Simulation summary

LiIrSb (P4/nmm) | DFT-r2SCAN | main component Vzz of the EFG tensor at Ir 5.42 ×10²¹ V/m² | asymmetry parameter of the electric field gradient at Ir 0.00
monoclinic La4RhCu (No. 11) | DFT-r2SCAN | main component Vzz of the EFG tensor at Rh -10.7 ×10²¹ V/m² | asymmetry parameter of the electric field gradient at Rh 0.75 | main component Vzz of the EFG tensor at Cu 5.40 ×10²¹ V/m² | asymmetry parameter of the electric field gradient at Cu 0.32 | magnitude of the Cu quadrupole coupling constant 28.7 MHz | Cu NQR frequency ν_NQR (highest line) 14.6 MHz
Sr3NiOs2O9 (P-3m1) | r2SCAN+U | main component Vzz of the EFG tensor at Os -1.04 ×10²¹ V/m² | asymmetry parameter of the electric field gradient at Os 0.00 | magnitude of the Os quadrupole coupling constant 21.6 MHz | Os NQR frequency ν_NQR (highest line) 10.8 MHz
hexagonal Ba2Au3Zn6 (No. 189) | DFT-r2SCAN | main component Vzz of the EFG tensor at Au 21.0 ×10²¹ V/m² | asymmetry parameter of the electric field gradient at Au 0.84
orthorhombic La2RhIrGe2 (No. 26) | DFT-r2SCAN | main component Vzz of the EFG tensor at Ir 25.6 ×10²¹ V/m² | asymmetry parameter of the electric field gradient at Ir 0.09 | magnitude of the Ir quadrupole coupling constant 506 MHz | Ir NQR frequency ν_NQR (highest line) 253 MHz
hexagonal LaPt3Au2 (No. 191) | DFT-r2SCAN | main component Vzz of the EFG tensor at Au -32.0 ×10²¹ V/m² | asymmetry parameter of the electric field gradient at Au 0.00 | magnitude of the Au quadrupole coupling constant 423 MHz | Au NQR frequency ν_NQR (highest line) 212 MHz
hexagonal Y10Mg3Ru (No. 194) | DFT-r2SCAN | main component Vzz of the EFG tensor at Mg -0.38 ×10²¹ V/m² | asymmetry parameter of the electric field gradient at Mg 0.12 | magnitude of the Mg quadrupole coupling constant 1.83 MHz | Mg NQR frequency ν_NQR (highest line) 0.549 MHz | main component Vzz of the EFG tensor at Ru 10.2 ×10²¹ V/m² | asymmetry parameter of the electric field gradient at Ru 0.07
tetragonal YTi2CoIr (No. 107) | DFT-r2SCAN | main component Vzz of the EFG tensor at Ir -9.66 ×10²¹ V/m² | asymmetry parameter of the electric field gradient at Ir 0.00
orthorhombic CaAuScTe3 (No. 63) | r2SCAN+rVV10 | main component Vzz of the EFG tensor at Au 8.48 ×10²¹ V/m² | asymmetry parameter of the electric field gradient at Au 0.47
tetragonal IrPdSn4 (No. 123) | DFT-r2SCAN | main component Vzz of the EFG tensor at Ir 3.56 ×10²¹ V/m² | asymmetry parameter of the electric field gradient at Ir 0.00 | magnitude of the Ir quadrupole coupling constant 70.2 MHz | Ir NQR frequency ν_NQR (highest line) 35.1 MHz
tetragonal Rh4IrPt4 (No. 139) | DFT-r2SCAN | main component Vzz of the EFG tensor at Pt 0.74 ×10²¹ V/m² | asymmetry parameter of the electric field gradient at Pt 0.48
tetragonal NiIrZn (No. 107) | DFT-r2SCAN | main component Vzz of the EFG tensor at Ir 8.38 ×10²¹ V/m² | asymmetry parameter of the electric field gradient at Ir 0.00
TiRuRhIr (Pmmm) | DFT-r2SCAN | main component Vzz of the EFG tensor at Ru -0.54 ×10²¹ V/m² | asymmetry parameter of the electric field gradient at Ru 0.47
orthorhombic Y3Au2Zn3 (No. 63) | DFT-r2SCAN | main component Vzz of the EFG tensor at Au 25.6 ×10²¹ V/m² | asymmetry parameter of the electric field gradient at Au 0.49 | magnitude of the Au quadrupole coupling constant 338 MHz | Au NQR frequency ν_NQR (highest line) 176 MHz
YScAu2Ga2 (P-3m1) | DFT-r2SCAN | main component Vzz of the EFG tensor at Au 25.2 ×10²¹ V/m² | asymmetry parameter of the electric field gradient at Au 0.00 | magnitude of the Au quadrupole coupling constant 334 MHz | Au NQR frequency ν_NQR (highest line) 167 MHz
monoclinic Ba3Pt2Sb4 (No. 12) | r2SCAN+rVV10 | main component Vzz of the EFG tensor at Pt -14.2 ×10²¹ V/m² | asymmetry parameter of the electric field gradient at Pt 0.81